Simulation summary

PBEsol+DMFT run on PPdSc (space group #216) finished: maximum long-time d-shell magnetic moment in the paramagnetic phase = 0.007 μ_B, maximum instantaneous local moment of a d shell = 0.795 μ_B
PBEsol+DMFT run on Co4NbRh (space group #216) finished: maximum long-time d-shell magnetic moment in the paramagnetic phase = 0.626 μ_B, maximum instantaneous local moment of a d shell = 1.750 μ_B, quasiparticle mass renormalization = 1.870
PBEsol+DMFT run on Ni3Pt (space group #166) finished: maximum long-time d-shell magnetic moment in the paramagnetic phase = 0.329 μ_B, maximum instantaneous local moment of a d shell = 1.057 μ_B, quasiparticle mass renormalization = 2.010
PBEsol+DMFT run on Cu4Ti3 (space group #139), uniaxial strain ε = -0.5% along [001] finished: maximum long-time d-shell magnetic moment in the paramagnetic phase = 0.370 μ_B, maximum instantaneous local moment of a d shell = 1.698 μ_B, quasiparticle mass renormalization = 1.335
PBEsol+DMFT run on cobalt pyroarsenate (space group #12), 15 GPa finished: maximum long-time d-shell magnetic moment in the paramagnetic phase = 2.869 μ_B, maximum instantaneous local moment of a d shell = 2.894 μ_B
PBEsol+DMFT run on Hf2VS3Se3 (space group R3) finished: maximum long-time d-shell magnetic moment in the paramagnetic phase = 1.251 μ_B, maximum instantaneous local moment of a d shell = 2.026 μ_B, quasiparticle mass renormalization = 2.124
PBEsol+DMFT run on CrNi8Re (space group #83) finished: maximum long-time d-shell magnetic moment in the paramagnetic phase = 0.851 μ_B, maximum instantaneous local moment of a d shell = 2.304 μ_B, quasiparticle mass renormalization = 1.587
PBEsol+DMFT run on CaLaNiRh (space group #38) finished: maximum long-time d-shell magnetic moment in the paramagnetic phase = 0.085 μ_B, maximum instantaneous local moment of a d shell = 1.107 μ_B, quasiparticle mass renormalization = 1.210
PBEsol+DMFT run on BaNiS3 (space group #194) finished: maximum long-time d-shell magnetic moment in the paramagnetic phase = 0.000 μ_B, maximum instantaneous local moment of a d shell = 1.040 μ_B
PBEsol+DMFT run on BaNiO4Sr2 (space group #15) finished: maximum long-time d-shell magnetic moment in the paramagnetic phase = 1.869 μ_B, maximum instantaneous local moment of a d shell = 1.915 μ_B
PBEsol+DMFT run on CsCl-type RhIn (space group Pm-3m) finished: maximum long-time d-shell magnetic moment in the paramagnetic phase = 0.088 μ_B, maximum instantaneous local moment of a d shell = 1.142 μ_B, quasiparticle mass renormalization = 1.139
PBEsol+DMFT run on AgGaPdPt (space group #99), constrained to the PtPdAgAl lattice finished: maximum long-time d-shell magnetic moment in the paramagnetic phase = 0.021 μ_B, maximum instantaneous local moment of a d shell = 0.674 μ_B, quasiparticle mass renormalization = 1.007